hexagonal UFeGa in P-62m, No. 189 by r2SCAN → elongation of the equilibrium crystal shape 1.01, flatness of the Wulff construction 1, area fraction of the dominant facet family in the Wulff shape 39 %, ⟨γ⟩_Wulff 1.44 J m⁻², formation energy of a 5 nm nanoparticle 0.059 eV atom⁻¹, equilibrium crystal shape (ECS) sphericity Ψ 0.96